When Mo$_2$NbTiN$_4$ (P$\bar{6}$m2) is calculated with PBEsol, the bulk modulus B$_0$ is 344 GPa.
We ran SevenNet-0 (machine-learned potential) on Y8O3N (C222) and found that its bulk modulus B$_0$ is 101 GPa.